Relaxed structures from a DFT study of Bi on B's site in BAs (F-43m)

They can include metastable forms, forms that only their symmetry keeps from distorting, and reference structures, such as a clean host or a free molecule. Many lattices were held, and may come from another functional. Learned potentials proposed many of the starting structures, and made any amorphous part.

A supercell with the defect (108 As, 107 B and 1 Bi atoms, charge +2), relaxed in r2SCAN:
216
Lattice="0 14.3535 0 -14.3535 0 0 0 0 14.3535" pbc="T T T"
B -9.554 0.001 0
B -4.8 0 0
B -7.176 2.397 0
B -2.464 2.465 0.01
B -4.813 4.813 0.006
B 0 4.8 0
B -11.956 7.177 0
B -7.177 7.177 -0.001
B -2.397 7.177 0
B -9.54 9.54 0.006
B 0 9.553 0
B -11.889 11.889 0.01
B -7.177 11.957 0
Bi -0.005 14.348 0.005
As -8.365 1.199 1.199
As -3.61 1.195 1.196
As -10.713 3.641 1.202
As -5.987 3.594 1.199
As -1.196 3.61 1.196
As -13.155 5.989 1.2
As -8.361 5.992 1.199
As -3.595 5.986 1.199
As -10.76 8.367 1.199
As -5.994 8.36 1.2
As -1.2 8.364 1.2
As -13.158 10.744 1.196
As -3.644 10.71 1.204
As -8.367 10.759 1.199
As -10.744 13.158 1.196
As -5.989 13.154 1.2
As -12.905 1.449 1.444
As -1.455 12.899 1.455
B -7.177 0 2.397
B -9.552 2.398 2.398
B -4.791 2.398 2.398
B -11.955 4.801 2.399
B -7.175 4.789 2.396
B -2.398 4.791 2.398
B -9.564 7.178 2.396
B -4.789 7.175 2.397
B 0 7.177 2.397
B -11.955 9.563 2.398
B -7.178 9.564 2.397
B -2.399 9.551 2.399
B -9.563 11.956 2.398
B -4.802 11.954 2.399
B -2.466 0.01 2.466
B -0.01 2.465 2.464
B -14.344 11.887 2.466
B -11.889 14.344 2.464
As -10.713 1.201 3.641
As -5.987 1.198 3.595
As -1.196 1.195 3.61
As -13.153 3.641 3.641
As -8.366 3.596 3.597
As -3.591 3.59 3.591
As -10.758 5.987 3.597
As -5.982 5.981 3.592
As -1.199 5.986 3.595
As -13.156 8.366 3.595
As -8.373 8.372 3.592
As -3.597 8.364 3.597
As -1.204 10.71 3.644
As -10.763 10.763 3.591
As -5.989 10.756 3.597
As -3.644 13.15 3.644
As -13.159 13.158 3.61
As -8.367 13.155 3.595
B -4.815 0.006 4.815
B 0 0 4.8
B -11.955 2.399 4.801
B -7.176 2.397 4.789
B -2.398 2.398 4.791
B -9.566 4.788 4.787
B -4.786 4.786 4.786
B -0.006 4.814 4.813
B -11.957 7.178 4.789
B -7.177 7.177 4.786
B -2.397 7.175 4.789
B -14.347 9.539 4.815
B -9.567 9.567 4.786
B -4.788 9.565 4.788
B -11.955 11.956 4.791
B -7.178 11.957 4.789
B -2.399 11.954 4.803
B -9.54 14.347 4.813
As -13.155 1.199 5.989
As -8.362 1.198 5.993
As -3.595 1.198 5.987
As -10.758 3.596 5.987
As -5.982 3.591 5.982
As -1.199 3.594 5.987
As -13.155 5.992 5.993
As -8.371 5.982 5.983
As -3.593 5.981 5.982
As -10.762 8.372 5.981
As -5.983 8.37 5.983
As -1.2 8.36 5.994
As -13.155 10.759 5.987
As -8.373 10.761 5.982
As -3.597 10.756 5.989
As -10.76 13.155 5.987
As -5.994 13.154 5.994
As -1.2 13.154 5.99
B -11.956 0 7.176
B -7.177 0.001 7.177
B -2.397 0 7.177
B -9.564 2.397 7.177
B -4.789 2.397 7.176
B 0 2.397 7.176
B -11.956 4.79 7.177
B -7.176 4.787 7.176
B -2.397 4.789 7.176
B -9.567 7.177 7.176
B -4.787 7.177 7.177
B 0.001 7.176 7.177
B -11.957 9.565 7.176
B -7.177 9.567 7.177
B -2.397 9.564 7.178
B -9.564 11.957 7.175
B -4.789 11.957 7.178
B 0 11.957 7.177
As -10.759 1.199 8.366
As -5.993 1.198 8.361
As -1.199 1.199 8.365
As -13.155 3.595 8.366
As -8.372 3.592 8.372
As -3.597 3.596 8.366
As -10.762 5.981 8.372
As -5.983 5.982 8.371
As -1.199 5.992 8.361
As -13.155 8.361 8.361
As -8.371 8.371 8.371
As -3.593 8.372 8.373
As -10.758 10.757 8.366
As -5.982 10.761 8.373
As -1.199 10.759 8.367
As -13.155 13.154 8.365
As -8.361 13.154 8.361
As -3.595 13.155 8.367
B -9.54 0.007 9.54
B -14.346 4.814 9.54
B -0.006 9.54 9.54
B -4.813 14.348 9.54
B 0.001 0 9.554
B -11.954 2.399 9.561
B -7.177 2.397 9.564
B -2.398 2.399 9.552
B -9.566 4.787 9.566
B -4.787 4.788 9.566
B -11.956 7.176 9.564
B -7.176 7.177 9.567
B -2.397 7.178 9.564
B -9.565 9.566 9.566
B -4.786 9.567 9.567
B -11.955 11.955 9.552
B -7.175 11.957 9.564
B -2.398 11.956 9.562
As -13.157 1.197 10.742
As -3.641 1.201 10.713
As -1.202 3.641 10.713
As -13.153 10.712 10.713
As -10.712 13.151 10.712
As -1.196 13.158 10.744
As -8.366 1.198 10.759
As -10.762 3.591 10.762
As -5.988 3.596 10.758
As -13.155 5.987 10.759
As -8.372 5.981 10.762
As -3.597 5.987 10.758
As -10.757 8.366 10.758
As -5.982 8.372 10.762
As -1.199 8.367 10.759
As -8.366 10.757 10.758
As -3.591 10.763 10.763
As -5.987 13.155 10.76
B -11.888 0.014 11.888
B -14.339 2.465 11.888
B -0.01 11.889 11.888
B -2.464 14.344 11.889
B -7.177 0 11.956
B -9.561 2.399 11.954
B -4.801 2.399 11.955
B -11.954 4.793 11.954
B -7.177 4.79 11.957
B -2.399 4.801 11.955
B -9.564 7.176 11.957
B -4.789 7.178 11.957
B 0 7.177 11.956
B -11.955 9.553 11.955
B -7.176 9.565 11.957
B -2.398 9.563 11.955
B -9.552 11.955 11.955
B -4.791 11.956 11.955
As -1.444 1.449 12.904
As -12.904 12.909 12.904
As -10.742 1.197 13.157
As -5.989 1.199 13.154
As -13.157 3.611 13.157
As -8.366 3.594 13.155
As -3.641 3.641 13.153
As -10.759 5.987 13.155
As -5.993 5.992 13.155
As -1.2 5.988 13.155
As -13.155 8.365 13.154
As -8.361 8.361 13.155
As -3.595 8.366 13.155
As -10.713 10.712 13.153
As -1.196 10.744 13.158
As -5.987 10.759 13.155
As -8.365 13.154 13.155
As -3.61 13.158 13.158
B -11.888 2.466 14.339
B -9.54 4.814 14.346
B -4.815 9.539 14.347
B -2.466 11.888 14.344
